Computed values

r²SCAN+rVV10 gives monoclinic V2O5 (P2_1/c, monoclinic) a mean electron mass of 1.10 m_e.

HSE06 hybrid DFT predicts that orthorhombic Ga2VO4 (Imma, orthorhombic) has a sizes of the largest moments within atomic spheres (V) of 2.16 μB.

r2SCAN meta-GGA gives tetragonal La2Pt4CuSi3 (P-4m2, tetragonal) a field gradient Vzz (La) of -4.21 ×10²¹ V/m², a field gradient's asymmetry (La) of 0.34, a quadrupole coupling size (La) of 21.0 MHz, a highest NQR line (La) of 4.44 MHz, a field gradient Vzz (Cu) of 3.00 ×10²¹ V/m² and a field gradient's asymmetry (Cu) of 0.00.

r2SCAN meta-GGA predicts that hexagonal ScNbB4 (P6/mmm, hexagonal) has an energy of formation of -0.9 eV/atom.

r2SCAN meta-GGA gives YIr3P2 (C2/m) a volume of 16 Å³/atom.

r2SCAN meta-GGA predicts that hexagonal Ba3Ni(CN)3 (P6_3/m, hexagonal) has a states at the Fermi level of 0.20 per eV per atom.

r2SCAN meta-GGA predicts that AgMgF4 (P21/c) has an energy of formation of -2.5 eV/atom.

r²SCAN+U gives ferropseudobrookite (FeTi2O5) an energy of formation of -2.9 eV/atom.